Task: estimate the HSE06 result for ScIn(OCN)2(OH)4 (space group P1, triclinic).
Answer: ε(0) 6

Task: estimate the r2SCAN+U, with HSE06's ε∞ result for Na2NiTiO4 (sodium nickel titanium oxide) (space group C2/c, monoclinic).
Answer: ε(0) 17